At the GGA-PBE level, GeSiO4 (P21/c) shows a lattice constant a of 5.157 Å, a lattice constant b of 4.356 Å, a lattice constant c of 5.156 Å, a density of 5.184 g/cm³, a mean distance to the nearest neighbour of 1.794 Å and a β of the conventional cell of 114.3 °.